Computed values

Within vdW-DF2, ScTiPd6 (space group #123) ((001) in-plane biaxial strain of -1%) (remark: doubtful) is found to have a D(E) averaged from about 0.2 eV below to about 0.2 eV above EF of 0.427 states/eV per atom.
Sc2RuNi (space group #225) was studied in HSE06, where its D(E) averaged from about 0.2 eV below to about 0.2 eV above EF equals 0.252 states/eV per atom and its average vF equals 6.554 10⁵ m/s.
Within HSE06, FeCo3Ge (space group Cmcm) is found to have a D(E) averaged from about 0.2 eV below to about 0.2 eV above EF of 0.143 states/eV per atom, a spin polarization near the Fermi level of 54.79 % and a largest on-site spin moment of 3.256 Bohr magnetons.
Within r2SCAN, Ba2In7Sn (space group #115) is found to have a D(E) averaged from about 0.2 eV below to about 0.2 eV above EF of 0.264 states/eV per atom.
ordered Hf0.8Zr0.2Ag (space group #123) was studied in HSE06 (remark: doubtful), where its D(E) averaged from about 0.2 eV below to about 0.2 eV above EF equals 0.845 states/eV per atom.
MoAs2 (space group Cmc21) (at 3 GPa) was studied in SCAN, where its D(E) averaged from about 0.2 eV below to about 0.2 eV above EF equals 0.158 states/eV per atom.
Ti2ZrSe5Te (space group #156) was studied in rMS-RPBEl, where its D(E) averaged from about 0.2 eV below to about 0.2 eV above EF equals 0.228 states/eV per atom.
Ir2Pt3Ni2 (space group #160) (keeping the Co2Pt3Ni2 lattice) was studied in PBEsol, where its D(E) averaged from about 0.2 eV below to about 0.2 eV above EF equals 1.375 states/eV per atom, its spin polarization near the Fermi level equals -13.77 % and its largest on-site spin moment equals 0.405 Bohr magnetons.
AuCuZn4 (space group #12) was studied in BEEF-vdW, where its D(E) averaged from about 0.2 eV below to about 0.2 eV above EF equals 0.239 states/eV per atom.
Within vdW-DF2, Nb3In (space group #123) is found to have a D(E) averaged from about 0.2 eV below to about 0.2 eV above EF of 0.727 states/eV per atom, a G_Hill of 48.32 GPa, a Hill Young's modulus EH of 127.7 GPa, a second-order elastic constant C11 of 185.2 GPa, a second-order elastic constant C12 of 103.1 GPa and a second-order elastic constant C13 of 91.77 GPa.
Within r2SCAN, CeNi3B2 (space group #191) is found to have a D(E) averaged from about 0.2 eV below to about 0.2 eV above EF of 1.332 states/eV per atom.
Ag7Ga (space group Fmmm) was studied in rev-vdW-DF2, where its D(E) averaged from about 0.2 eV below to about 0.2 eV above EF equals 0.278 states/eV per atom.